Simulation summary

DFT-HSE06 run on amorphous ZrO2, Pb on Zr's site (remark: this method missed its lab check; a learned potential made the glass) finished: std. dev. over sites, vertical level vs. VBM, 0 → -1 = 0.27 eV, std. dev. over sites, vertical level vs. VBM, -1 → 0 = 0.26 eV, std. dev. over sites, vertical level vs. VBM, -1 → -2 = 0.26 eV, std. dev. over sites, vertical level vs. VBM, -2 → -1 = 0.13 eV
DFT-r2SCAN run on Si33.6Mg2.5O52.4N11.5 glass (remark: a learned potential made the glass) finished: ΔE_f = -2.495 eV per atom
r2SCAN+rVV10 run on a-Sn₁₀Si₅S₈₅ (remark: a learned potential made the glass) finished: volumetric mass density = 2.54 g/cm³
r2SCAN+rVV10 run on amorphous Hf68Si32 oxide (remark: a learned potential made the glass) finished: minimum thermal conductivity at 300 K (Cahill-Pohl model) = 0.90 W m⁻¹ K⁻¹, Cahill-Pohl lower limit to the thermal conductivity at high T = 1.0 W m⁻¹ K⁻¹, longitudinal acoustic velocity = 4.73 km/s, shear sound velocity = 2.56 km/s
r2SCAN+rVV10 run on amorphous 61.3In₂O₃·38.7SiO₂ (remark: a learned potential made the glass) finished: dielectric constant (electronic part) = 3.85, total static dielectric constant = 13.5
DFT-r2SCAN run on amorphous Ta88Si12 oxide (remark: a learned potential made the glass) finished: static relative permittivity ε_r = 16.171
r2SCAN+rVV10 run on a-Si₁₇C₈₃ (2.499 g/cc) (remark: a learned potential made the glass; this method failed its lab check; its conductivities tend to be low) finished: thermal conductivity (Allen-Feldman, 300 K) = 1.33 W m⁻¹ K⁻¹, thermal diffusivity (300 K) = 0.703 mm²/s
DFT-r2SCAN run on W₆₈Fe₁₆Mo₁₆ metallic glass (remark: a learned potential made the glass; some cells are partly ordered; this method failed its lab check) finished: vibrational contribution to the thermal conductivity at 300 K = 0.56 W m⁻¹ K⁻¹
r2SCAN+rVV10 run on amorphous 61Bi₂O₃·39Ta₂O₅ (remark: a learned potential made the glass; this method failed its lab check; its conductivities tend to be low) finished: thermal conductivity (Allen-Feldman, 300 K) = 0.566 W m⁻¹ K⁻¹, thermal diffusivity (300 K) = 0.271 mm²/s
r2SCAN+rVV10 run on amorphous Ge37S50Se13 (remark: a learned potential made the glass; this method failed its lab check; its conductivities tend to be low) finished: κ_AF(100 K) = 0.173 W m⁻¹ K⁻¹, κ_AF(150 K) = 0.193 W m⁻¹ K⁻¹, κ_AF(200 K) = 0.204 W m⁻¹ K⁻¹, κ_AF(250 K) = 0.210 W m⁻¹ K⁻¹, κ_AF(400 K) = 0.218 W m⁻¹ K⁻¹, κ_AF(500 K) = 0.220 W m⁻¹ K⁻¹
r2SCAN+rVV10 run on amorphous Sb15Ge9Te56S20 (remark: a learned potential made the glass) finished: harmonic vibrational heat capacity per unit mass at 500 K = 0.239 J/(g K), harmonic vibrational heat capacity per unit mass at 600 K = 0.240 J/(g K)
DFT-r2SCAN run on Fe₄₃Co₃₄Ta₈B₁₅ metallic glass (remark: a learned potential made the glass) finished: harmonic vibrational heat capacity per unit mass at 100 K = 0.199 J/(g K), harmonic vibrational heat capacity per unit mass at 150 K = 0.275 J/(g K), harmonic vibrational heat capacity per unit mass at 200 K = 0.320 J/(g K), harmonic vibrational heat capacity per unit mass at 250 K = 0.347 J/(g K), harmonic vibrational heat capacity per unit mass at 300 K = 0.364 J/(g K), harmonic vibrational heat capacity per unit mass at 400 K = 0.384 J/(g K)
r2SCAN+rVV10 run on amorphous 27.2Al₂O₃·20.8La₂O₃·40HfO₂·12Lu₂O₃ (remark: a learned potential made the glass) finished: mass per unit volume = 6.726 g/cm³, modulus of elasticity = 116.482 GPa, avg. CN of cations = 5.815, mean bond length = 2.176 Å, energy of formation = -3.591 eV per atom
r2SCAN+rVV10 run on amorphous 48.8Nb₂O₅·31.5TiO₂·8.7Al₂O₃·11SiO₂ (remark: a learned potential made the glass; this method failed its lab check; its conductivities tend to be low) finished: thermal conductivity (Allen-Feldman, 300 K) = 0.878 W m⁻¹ K⁻¹, thermal diffusivity (300 K) = 0.396 mm²/s
DFT-HSE06 run on a-Te₃₃.₃₃O₆₆.₆₇, Te-site As (remark: this method missed its lab check; a learned potential made the glass) finished: std. dev. over sites, vertical level vs. VBM, 0 → +1 = 0.32 eV, std. dev. over sites, vertical level vs. VBM, 0 → -1 = 0.36 eV
DFT-r2SCAN run on amorphous 71.4SiO₂·18.7ZnO·5.5Al₂O₃·4.4B₂O₃ (remark: a learned potential made the glass) finished: static relative permittivity ε_r = 5.289